DFT results

La₃Sc [Imm2] was studied in DFT-PBEsol, where its enthalpy of formation equals 0.07 eV per atom.
Within rev-vdW-DF2, a 2D form of TiFeCl₆ [R3] (1-layer) is found to have an enthalpy of formation of -1.33 eV per atom.
Within DFT-PBE, ScGeSbTeSe₃ [Pm] (remark: doubtful: it includes the strain energy of another functional's geometry) is found to have an enthalpy of formation of -0.71 eV per atom.
A sheet of AlGa7Te2Se2S4 was studied in DFT-PBEsol (remark: doubtful: it includes the strain energy of another functional's geometry), where its enthalpy of formation equals -0.53 eV per atom.
Sc₂In₄AlGaN₈ [Amm2] was studied in PET-OMat-S (machine-learned potential) (remark: doubtful: the cells may differ in a second way, such as a distortion that only some of them made, so their differences needn't come from the stated change), where its enthalpy of formation equals -0.41 eV per atom.
Within DFT-PBE, HfNbN2 [P-3m1] (remark: doubtful: it includes the strain energy of another functional's geometry) is found to have an enthalpy of formation of -1.55 eV per atom.
Within DFT (LDA), Cd₃Hg₂STe₄ [Cm] is found to have an enthalpy of formation of -0.31 eV per atom.
Within PET-MAD-S 1.6 (machine-learned potential), ordered GeTe₀.₂₅S₀.₇₅ [Pm3̄m] is found to have an enthalpy of formation of -0.05 eV per atom.
TiMo₃Fe₈ [P3m1] was studied in PET-OMat-S (machine-learned potential), where its enthalpy of formation equals -0.07 eV per atom.
KCrF₃ [C2/m] was studied in DFT (LDA) (remark: doubtful: it includes the strain energy of another functional's geometry), where its enthalpy of formation equals -2.61 eV per atom.
Within AM05, AgInGe₂O₆ [R3̄] (remark: doubtful: it includes the strain energy of another functional's geometry) is found to have an enthalpy of formation of -1.24 eV per atom.
BaSrF4 [P4/nmm] was studied in PET-MAD-S 1.6 (machine-learned potential), where its enthalpy of formation equals -4.24 eV per atom.
Within PET-OMAD-S (machine-learned potential), Ta3WMo2 [Amm2] is found to have an enthalpy of formation of -0.08 eV per atom.
Within AM05, Li₂PdO₂ [Immm] (remark: doubtful: it includes the strain energy of another functional's geometry) is found to have an enthalpy of formation of -1.38 eV per atom.
In₆SbAs₄P [Cm] was studied in SevenNet-0 (machine-learned potential), where its enthalpy of formation equals -0.20 eV per atom.
Within SevenNet-l3i5 (machine-learned potential), Ga2CO [P3m1] is found to have an enthalpy of formation of -0.49 eV per atom.
Al₆P₂NAs₃ [P31m] was studied in DFT-r2SCAN, where its enthalpy of formation equals -0.71 eV per atom.
Within DFT (LDA), a 2D form of BiSbSe₃ [R3m] (1-layer) (remark: doubtful: it includes the strain energy of another functional's geometry) is found to have an enthalpy of formation of -0.27 eV per atom.
Within vdW-DF-cx, W₂CrMoO₁₂ [Imm2] is found to have an enthalpy of formation of -2.02 eV per atom.
Within PBE+D3, Bi3SbS3Te3 [Pm] (remark: doubtful: it includes the strain energy of another functional's geometry) is found to have an enthalpy of formation of -0.30 eV per atom.
NbMoSe₄ [Cm] was studied in r2SCAN+D3(BJ), where its enthalpy of formation equals -0.86 eV per atom.
Ga5As3Sb2 [R3m] was studied in MACE-MPA-0 (machine-learned potential), where its enthalpy of formation equals -0.24 eV per atom.
Within PBE+D4, CdZn₂S₂Se [Imm2] (remark: doubtful: it includes the strain energy of another functional's geometry) is found to have an enthalpy of formation of -0.74 eV per atom.
Within DFT-r2SCAN, TaNbN2 [Cmc21] is found to have an enthalpy of formation of -1.34 eV per atom.